orthorhombic SrHfO3(010) with a tetragonal Mo2N(100) overlayer, fit 3 was studied in r2SCAN+rVV10, where its minimum interfacial distance equals 2.17 Å and its interfacial dipole energy equals 1.03 eV. P42/mnm IrO2(100) on Pna21 MgGeN2(010) was studied in r2SCAN+rVV10, where its minimum interfacial distance equals 1.78 Å and its interfacial dipole energy equals 1.43 eV.